| compound | symmetry | case | functional | result |
|---|---|---|---|---|
| C | Fd-3m | Al on C's site next to a vacancy of C, charge 0, spin 1/2, about Cs symmetry, nucleus: C with 4 C at 1.53 to 1.54 Å, 5.17 Å from the atom with the most spin, mean of 2 alike | HSE06 | isotropic ¹³C hyperfine coupling a 11.8 MHz; axial ¹³C hyperfine coupling b (A∥ = a + 2b) 2.92 MHz; net spin on the atom (in its Voronoi cell) 0.020 electrons; net s spin on the atom (in its PAW sphere) 0.002 electrons; net p spin on the atom (in its PAW sphere) 0.014 electrons |
| 4H-SiC | - | substitutional sulfur on the carbon site, 4H polytype, charge +1, spin 1/2, on the hexagonal site of C, about Cs symmetry, nucleus: C with 4 Si at 1.84 to 1.89 Å, 1.84 Å from the atom with the most spin | HSE06 | isotropic ¹³C hyperfine coupling a 36.1 MHz; axial ¹³C hyperfine coupling b (A∥ = a + 2b) 0.79 MHz; net spin on the atom (in its Voronoi cell) 0.027 electrons; net s spin on the atom (in its PAW sphere) 0.005 electrons |